The Mg(i) defect in cristobalite-like GeSe2 in I-42d, tetragonal was studied in DD-RSH-CAM (remark: a further charge may be stable; a lower state may be missing; this method missed its lab check), where its q_max (stable charge states) equals 2 e and its lowest stable charge state equals 0.00 e.